WSi₂ (tungsten disilicide) [No. 139], C11b-type, uniaxial deformation normal to the (100) plane, zero transverse strain
functional: r2SCAN
longitudinal stiffness coefficient in the linear elastic regime: 457 GPa

conversion of adsorbed CH₂C(C)CH and adsorbed oxygen into adsorbed CH₂C(C)C and adsorbed OH on Ru(0001)
functional: r2SCAN+rVV10//rev-vdW-DF2
remark: the same calculation in rev-vdW-DF2 missed its lab check
energy barrier measured from the isolated adsorbed reactants: 1.95 eV

the reaction SiClF2* → SiF2* + Cl* on Si-terminated NbSi2(10-12)
functional: RPBE//rev-vdW-DF2
activation barrier relative to the adsorbed reactant: 0.20 eV

gaseous TaCl3(OiPr), name: trichloro(isopropoxo)tantalum
functional: ωB97X-D3(BJ)
Hirshfeld atomic charge of Ta: 0.58 e
net charge on each Cl atom from Hirshfeld population analysis: -0.18 e
OiPr Hirshfeld charge: -0.04 e
Hirshfeld atomic spin population of tantalum: 0.79
unpaired spin population on each chlorine from Hirshfeld analysis: 0.05
Hirshfeld spin on the isopropoxo ligand: 0.04

ClF₃/Si(100)-(2×1)-H (one H bonded to each dimer atom), coverage 0.85 per nm², reacted: split into Cl (on Si) and 3 × F (on Si), 3 Cl-F bonds opened
functional: ωB97M-V//r2SCAN+rVV10
remark: not checked against measurements; other products may be lower
adsorption energy of the reacted state relative to the gas-phase molecule (negative if exothermic): -11.72 eV

gas-phase dissociative electron attachment e⁻ + Si(OH)2(OEt)2 → Si(OH)(OEt)2⁻ + OH
functional: ωB97M-V//ωB97X-D3(BJ)
remark: not checked against measurements
reaction threshold energy from thermochemistry at 0 K: 4.38 eV

CuAu-type As₂GaIn, Ga-site vacancy (V_Ga), overall spin moment 1 μB when the defect charge is -2, 0 μB when it is -3
functional: HSE06
remark: such values missed their lab check
E(q = -2, Req of q = -3) − E(q = -2, Req of q = -2): 0.12 eV
Huang–Rhys factor S for relaxation in charge state -2 from the geometry of charge state -3: 13
effective phonon energy ħΩ in charge state -2, along the -2/-3 configuration coordinate: 8 meV
E(q = -3, Req of q = -2) − E(q = -3, Req of q = -3): 0.26 eV
Huang–Rhys factor S for relaxation in charge state -3 from the geometry of charge state -2: 22
effective phonon energy ħΩ in charge state -3, along the -2/-3 configuration coordinate: 11 meV

alpha-aluminum oxide, As replacing Al (As_Al), uncharged
functional: HSE06
minimum principal value of the onsite force-constant tensor Φii of the arsenic atom: 16.8 eV/Å²
intermediate principal value of the onsite force-constant tensor Φii of the arsenic atom: 18.8 eV/Å²
largest eigenvalue of the on-site force-constant matrix of As: 18.8 eV/Å²